Calculated properties

We ran HISS on H_i in a-Ga-Zn-O (Ga:Zn = 1:2) (remark: a learned potential made the glass; the activation energy is too high, to judge by measurements) and found that its SD across samples of the long-range migration barrier (from the deepest site), charge +1 is 0.19 eV.

We ran HSE06 (relaxed in HSE06) on O vacancy in low-density a-InGaZnO<sub>4</sub> (density 5.24 g/cm³) (remark: a learned potential made the glass; not checked against measurements) and found that its SD across samples of the long-range migration barrier (from the deepest site), charge +2 is 0.24 eV.